Computed values

Compound	Space group	Case	Theory	Remark	Result
baddeleyite-type HfO2	-	complex of a C substitutional on O and an In substitutional on Hf	HSE06	the host may rearrange around C_O–In_Hf(+2)	E_bind for (C_O-In_Hf)^{••} from C_O^{•••} + In_Hf′ (energy cost of separating the pair) 1.22 eV
monoclinic ZrO2	P21/c, No. 14	complex of a C substitutional on O and a Ge substitutional on Zr	r²SCAN	some electrons of C_O–Ge_Zr(-4) may be the host's own	E_bind for (C_O-Ge_Zr)′′′′ from C_O′′ + Ge_Zr′′ (energy cost of separating the pair) -0.78 eV